Within r2SCAN+U, Cs2LaNp3O12 [C2/m] is found to have a volume of 19.4 Å³/atom.
RbTl2PaF8 [I-4m2] was studied in r²SCAN, where its calculated band gap equals 3.79 eV.
CsHSO4 [P21/c] was studied in r²SCAN, where its energy of formation equals -1.67 eV/atom. When CsHSO4 (P21/c) is measured, the formation enthalpy is -282.9 kcal/mol.
Within r²SCAN, (O2)Zn2F5 [Cmmm] is found to have an interband ε2 (3 eV) of 1.5 and an interband ε2 (5 eV) of 0.12.
Within r2SCAN+rVV10, BaSb3 [C2/m] is found to have a volume of 34.8 Å³/atom.
Sc3TiCu2 [P4mm] was studied in r²SCAN, where its net moment equals 0.35 μB/atom.
Within r²SCAN, YCuGa2 [Cmmm] is found to have an interband ε2 (0.5 eV) of 34, an interband ε2 (0.75 eV) of 28, an interband ε2 (1 eV) of 21, an interband ε2 (1.25 eV) of 17, an interband ε2 (1.5 eV) of 13 and an interband ε2 (2 eV) of 11.
Within HSE, Na6CeO5 [I4mm] is found to have a calculated band gap of 4.08 eV.
ordered Ge0.5Si0.5O2 [I-4] was studied in r²SCAN, where its nearest neighbours (Si–O) equals 1.62 Å and its nearest neighbours (Ge–O) equals 1.74 Å.
Cs3AuF2 [Pmc2_1] was studied in r2SCAN+rVV10, where its distance to the next valence band equals 0.02 eV.
ScCoRhIn [F-43m] was studied in r²SCAN, where its log moment slope with log volume equals 1.90 and its hydrostatic bulk modulus equals 131 GPa.
Within r²SCAN, Y2Pd3AuSi4 [P-4m2] is found to have an electrons per atom (filled shells, Si 3p) of 3.0 and a band centre from the Fermi level (filled shells, Si 3p) of -3.80 eV.